First-principles data

We ran PET-OMat-S (machine-learned potential) on RuCuNb2 (P4/mmm, No. 123) and found that its bulk modulus B is 189 GPa. When Ba2As2O5 (P21/c) is calculated with SevenNet-l3i5 (machine-learned potential), the bulk modulus B is 37 GPa. We ran PBEsol on Fe3Sn (Fm-3m, No. 225) and found that its bulk modulus B is 169 GPa. When Rh3Ge2Se2 (R-3m, No. 166) is calculated with SevenNet-l3i5 (machine-learned potential), the bulk modulus B is 76 GPa. We ran r2SCAN+D3(BJ)-ATM on RuSe2 (P-3m1, No. 164) and found that its bulk modulus B is 62 GPa. Measurements on MgY (Pm-3m) find a bulk modulus of 42 GPa (Voigt average from measured stiffnesses). When B2 MgY is calculated with PBE, the bulk modulus B is 42 GPa. We ran PBEsol on antiperovskite Sc3BIn (Pm-3m) and found that its bulk modulus B is 83 GPa. We ran SevenNet-0 (machine-learned potential) on CaLi5 (P6/mmm, No. 191) and found that its bulk modulus B is 19 GPa. In experiments on Si (R-3), the bulk modulus is 108 GPa (Si-XII (r8), pressure derivative fixed at 5, compression). When R8 Si is calculated with PBE, the bulk modulus B is 80 GPa. When PtPdSi (P-62m, No. 189) is calculated with PBE, the bulk modulus B is 196 GPa. When Cu3Au-type MnZn3 is calculated with PBE (remark: not the ground state), the bulk modulus B is 86 GPa. When Mg4Zn3O7 (R-3m, No. 166) is calculated with rigid-ion Morse (force field), the bulk modulus B is 177 GPa. When W3NbSi8 (P2/m, No. 10) is calculated with PET-OMAD-S (machine-learned potential), the bulk modulus B is 201 GPa. When B2SbAs (P-4m2, No. 115) is calculated with SevenNet-0 (machine-learned potential), the bulk modulus B is 122 GPa. We ran GFN1-xTB (tight binding) on GeSi4C5 (Cm) and found that its bulk modulus B is 197 GPa. When GdFePt (Imma, No. 74) is calculated with PET-OMat-S (machine-learned potential), the bulk modulus B is 127 GPa. When infinite-layer SrCuO2 is calculated with PBEsol, the bulk modulus B is 123 GPa. We ran PBE on ordered In0.5Ga0.5As (Cm, No. 8) and found that its bulk modulus B is 54 GPa. When Na3Li2Cl5 (C2/m) is calculated with AM05, the bulk modulus B is 25 GPa. When CuAu-ordered In0.5Ga0.5Sb (P-4m2, No. 115) is calculated with PET-OMat-S (machine-learned potential), the bulk modulus B is 39 GPa. We ran MACE-MPA-0 (machine-learned potential) on Ni2MgGe (Fm-3m, No. 225) and found that its bulk modulus B is 123 GPa. We ran MACE-MPA-0 (machine-learned potential) on NbW3TiN5 (P3m1, No. 156) and found that its bulk modulus B is 409 GPa. Measurements on Mn (I-43m) find a bulk modulus of 118 GPa (293 K). When Mn (Im-3m) is calculated with PBE (remark: not the ground state), the bulk modulus B is 250 GPa. In the lab, InN (Fm-3m) shows a bulk modulus of 170 GPa (rocksalt). We ran PET-OMat-S (machine-learned potential) on rock-salt InN (Fm-3m, No. 225) and found that its bulk modulus B is 150 GPa. When MgCd2Se3 (P63mc, No. 186) is calculated with PET-OMAD-S+D3(BJ) (machine-learned potential), the bulk modulus B is 53 GPa. We ran MACE-MPA-0 (machine-learned potential) on Pb2CuIn (P4/mmm, No. 123) (in the unit cell of Pt2CuIn) and found that its bulk modulus B is 343 GPa. We ran PET-OMAD-S (machine-learned potential) on Pb3S2Se (Cmcm) and found that its bulk modulus B is 52 GPa. When ordered Ca0.5Sr0.5HfO3 (P4/mmm, No. 123) is calculated with MACE-MPA-0 (machine-learned potential), the bulk modulus B is 167 GPa. When Sc3SbSe3Te3 (Cm, No. 8) is calculated with SevenNet-l3i5 (machine-learned potential), the bulk modulus B is 11 GPa. We ran SevenNet-l3i5 (machine-learned potential) on CrFeCo6Si8 (R3, No. 146) and found that its bulk modulus B is 192 GPa. When Pb5C3Ge2 (Imm2, No. 44) is calculated with PET-OMat-S (machine-learned potential), the bulk modulus B is 54 GPa. We ran PBE on TaNb (Cmmm) and found that its bulk modulus B is 183 GPa.